{"compound": "Cs6GaBAs4", "space_group": "C2", "method": "r2SCAN meta-GGA", "mean distance from B to its 2 nearest neighbours [Å]": 1.878, "mean distance from Ga to its 2 nearest neighbours [Å]": 2.225}